* Sn(NMe2)4 adsorbed on hydroxylated monoclinic HfO2(-111), with 2.3 terminal OH, 2.3 bridging OH and 2.3 H2O per nm², coverage 0.76 per nm², reacted: SnC8H25N4 (with H from the surface, on Hf and O): rev-vdW-DF2//r2SCAN+rVV10 (remark: not checked against measurements; other products may be lower) adsorption energy of the reacted state relative to the gas-phase molecule (negative if exothermic) -2.22 eV